[LDA] Nb2PtNi (space group I4/mmm): density of states N(E) averaged over approximately EF ± 0.2 eV = 0.716 states/eV per atom, mean Fermi speed = 5.142 10⁵ m/s
[r2SCAN] Ga4Al3PAs6 (space group R3m), +3% [0001] uniaxial strain, lateral dimensions fixed: wavenumber of the lowest-lying optical phonon at the Brillouin zone centre (negative if imaginary) = 38.71 cm^-1